Calculated properties

Compound, Case, Theory, Remark, Result
amorphous In-Zn-O with In:Zn = 1:3, "Zn atom (bonded to 4 O and 1 H; to 4 O without the defect; 2.02 Å from the defect) at interstitial H (charge -1; as H on metal; nearest metals Zn at 1.6 Å, Zn at 1.7 Å, Zn at 2.0 Å, Zn at 2.6 Å and Zn at 3.4 Å)", LAK on r2SCAN geometries, such values missed their lab check; a learned potential made the glass; usually not the lowest form at this charge, C_Q(⁶⁷Zn) 15.7 MHz
"amorphous mixed oxide of indium, gallium and zinc in the atomic proportions 2:1:3", "Zn atom (bonded to 4 O; 3.73 Å from the defect) (the lower in coupling of 2 such) at interstitial H (charge -1; as H on metal; nearest metals Ga at 1.6 Å, In at 1.9 Å, Zn at 2.7 Å, Zn at 3.0 Å and Ga at 3.2 Å)", DFT (r2SCAN), "such values missed their lab check; a learned potential made the glass; usually not the lowest form at this charge; the sign means little, as η is near 1", C_Q(⁶⁷Zn) -25.7 MHz; η (EFG) 0.97
amorphous Ga-Zn-O with Ga:Zn = 1:5, "Zn atom (bonded to 5 O; to 4 O without the defect; 2.95 Å from the defect) at an O vacancy holding two H (charge +2; as one H on metal and a hydroxyl; the missing O was bonded to 1 Ga and 3 Zn; nearest metals Ga at 1.7 Å, Zn at 2.1 Å, Zn at 2.1 Å, Zn at 2.3 Å and Zn at 3.4 Å)", HSE06 on r2SCAN geometries, such values missed their lab check; a learned potential made the glass, C_Q(⁶⁷Zn) 22.7 MHz
amorphous Ga-Zn-O with Ga:Zn = 1:2, "Zn atom (bonded to 4 O; to 5 O without the defect; 2.38 Å from the defect) at an O vacancy (charge 0; the missing O was bonded to 1 Ga and 3 Zn; nearest metals Zn at 1.4 Å, Ga at 1.7 Å, Zn at 1.9 Å, Zn at 2.4 Å and Zn at 3.4 Å)", LAK on r2SCAN geometries, such values missed their lab check; a learned potential made the glass, C_Q(⁶⁷Zn) -26.7 MHz
"amorphous mixed oxide of indium, gallium and zinc in the atomic proportions 1:4:1", "Zn atom (neighbours O at 1.88, 1.93, 2.07 and 2.08 Å; nearest metal Ga at 2.85 Å; 2.22 Å from the defect) at an O vacancy (charge +2; the missing O was bonded to 1 In, 2 Ga and 1 Zn; nearest metals Ga at 1.9 Å, Zn at 2.2 Å, In at 2.3 Å, Ga at 2.4 Å and Ga at 3.5 Å)", LAK on r2SCAN geometries, such values missed their lab check; a learned potential made the glass; includes a lasting rearrangement of the glass, C_Q(⁶⁷Zn) 37.8 MHz; η (EFG) 0.48
amorphous In-Ga-Zn oxide (In:Ga:Zn = 5:1:3), "Zn atom (bonded to 5 O; 3.01 Å from the defect) at interstitial H (charge +1; as a hydroxyl; nearest metals Ga at 2.3 Å, In at 2.5 Å, Ga at 2.8 Å, In at 2.9 Å and Zn at 3.0 Å)", HSE06 on r2SCAN geometries, such values missed their lab check; a learned potential made the glass; includes a lasting rearrangement of the glass, C_Q(⁶⁷Zn) 12.6 MHz
amorphous In-Zn-O with In:Zn = 1:2, "Zn atom (bonded to 4 O; 3.31 Å from the defect) at an O vacancy (charge +2; the missing O was bonded to 2 In and 2 Zn; nearest metals Zn at 1.7 Å, In at 2.2 Å, In at 2.3 Å, Zn at 2.9 Å and Zn at 3.2 Å)", DFT (r2SCAN), such values missed their lab check; a learned potential made the glass, C_Q(⁶⁷Zn) 25.3 MHz; η (EFG) 0.26
amorphous In-Zn-O with In:Zn = 2:1, "Zn atom (bonded to 4 O at 1.89 to 2.06 Å), defect-free, melt-quenched sample 4", LAK on r2SCAN geometries, such values missed their lab check; a learned potential made the glass, C_Q(⁶⁷Zn) 25.0 MHz
"amorphous mixed oxide of indium, gallium and zinc in the atomic proportions 1:3:6", "Zn atom (bonded to 4 O at 1.87 to 2.13 Å), defect-free, melt-quenched sample 7", r2SCAN with semicore states, such values missed their lab check; a learned potential made the glass, C_Q(⁶⁷Zn) -25.7 MHz
"amorphous mixed oxide of indium, gallium and zinc in the atomic proportions 3:1:1", "Zn atom (bonded to 4 O; 3.51 Å from the defect) at an O vacancy with one H 3.4 Å away (charge -1; as H on metal; the missing O was bonded to 2 In, 1 Ga and 1 Zn; the metals nearest to the vacant site are In at 1.9 Å, In at 1.9 Å, In at 2.5 Å, Zn at 2.5 Å and Ga at 3.3 Å)", DFT (r2SCAN), "such values missed their lab check; a learned potential made the glass; metals trap two of the electrons, and in HSE06 such forms are almost never as stable as charge +1", C_Q(⁶⁷Zn) 7.5 MHz; η (EFG) 0.82
amorphous In-Ga-Zn oxide (In:Ga:Zn = 1:1:2), "Zn atom (bonded to 4 O; 2.60 Å from the defect) at an O vacancy (charge +2; the missing O was bonded to 4 Zn; nearest metals Zn at 2.2 Å, Zn at 2.5 Å, Zn at 2.6 Å, Ga at 3.3 Å and Ga at 3.6 Å)", DFT (r2SCAN), such values missed their lab check; a learned potential made the glass, C_Q(⁶⁷Zn) 27.7 MHz; η (EFG) 0.86
amorphous In-Ga-Zn oxide (In:Ga:Zn = 1:3:2), "Zn atom (bonded to 4 O; 3.67 Å from the defect) at interstitial H (charge -1; as H on metal; nearest metals Zn at 1.7 Å, Zn at 1.7 Å, Ga at 2.6 Å, Ga at 3.0 Å and Zn at 3.6 Å)", LAK on r2SCAN geometries, such values missed their lab check; a learned potential made the glass; usually not the lowest form at this charge, C_Q(⁶⁷Zn) 25.0 MHz
"amorphous mixed oxide of indium, gallium and zinc in the atomic proportions 5:1:6", "Zn atom (bonded to 4 O; 3.70 Å from the defect) at interstitial H (charge -1; as a hydroxyl; nearest metals Zn at 2.4 Å, Zn at 2.4 Å, In at 2.6 Å, In at 2.7 Å and Ga at 3.1 Å)", DFT (r2SCAN), "such values missed their lab check; a learned potential made the glass; it may ionize in a larger cell; metals trap two of the electrons, and in HSE06 such forms are almost never as stable as charge +1", C_Q(⁶⁷Zn) 18.4 MHz; η (EFG) 0.64
amorphous In-Zn-O with In:Zn = 1:5, "Zn atom (bonded to 4 O; 3.90 Å from the defect) at an O vacancy with one H 4.0 Å away (charge -1; as H on metal; the missing O was bonded to 4 Zn; the metals nearest to the vacant site are In at 1.9 Å, Zn at 2.0 Å, Zn at 2.0 Å, Zn at 2.0 Å and In at 3.2 Å)", DFT (r2SCAN), "such values missed their lab check; a learned potential made the glass; it may ionize in a larger cell; metals trap two of the electrons, and in HSE06 such forms are almost never as stable as charge +1", C_Q(⁶⁷Zn) 32.9 MHz; η (EFG) 0.08
amorphous Ga-Zn-O with Ga:Zn = 5:1, "Zn atom (neighbours O at 1.95, 1.95 and 1.97 Å; H at 1.61 Å; nearest metal Ga at 2.89 Å; 1.61 Å from the defect) at interstitial H (charge -1; as H on metal; nearest metals Zn at 1.6 Å, Ga at 1.7 Å, Ga at 3.0 Å, Ga at 3.1 Å and Ga at 3.6 Å)", LAK on r2SCAN geometries, such values missed their lab check; a learned potential made the glass; usually not the lowest form at this charge, C_Q(⁶⁷Zn) -14.3 MHz; η (EFG) 0.80
amorphous Ga-Zn-O with Ga:Zn = 2:1, "Zn atom (bonded to 4 O; 3.51 Å from the defect) at an O vacancy holding two H (charge +2; as one H on metal and a hydroxyl; the missing O was bonded to 2 Ga and 2 Zn; nearest metals Ga at 1.7 Å, Ga at 2.3 Å, Zn at 2.4 Å, Zn at 2.5 Å and Ga at 3.5 Å)", LAK on r2SCAN geometries, such values missed their lab check; a learned potential made the glass, C_Q(⁶⁷Zn) -12.2 MHz